Calculations on BaAu2GaGe (space group P4/nmm) with PET-OMat-S (machine-learned potential) yield a volume of 24 Å³/atom.

Calculations on Zn₂Ba₃P₄ (space group C2/m) with r2SCAN+D3(BJ)-ATM yield an energy of formation of -1.0 eV/atom.

Calculations on SnTeS₄ (space group Pmn2₁) with rVV10 yield a calculated widest gap near the Fermi level of 0.370 eV and a calculated gap between filled and empty levels of 0.370 eV.

Calculations on a Sr atom occupying a La lattice site in RhLa₄ (space group I4₁/amd) (1 of 24 replaced) with DFT-HSE06 yield a substitution energy of 0.4 eV.